r2SCAN ΔSCF predicts that an O atom (neighbours Ga at 1.82 Å (which has 3 O), Zn at 1.89 Å (4 O), Zn at 1.94 Å (4 O); 2.87 Å from the defect) at interstitial H (charge -1; as H on metal; nearest metals Ga at 1.6 Å, Zn at 3.1 Å, Zn at 3.2 Å, Ga at 3.2 Å and Zn at 3.3 Å) in amorphous InGaZnO4 of low density (5.24 g/cm³) (remark: not checked against measurements; a learned potential made the glass; usually not the lowest form at this charge; without the cell's charged background, about 0.2 eV higher per unit of positive charge) has a ΔEB(O 1s) with respect to the pristine-film O average of -0.62 eV.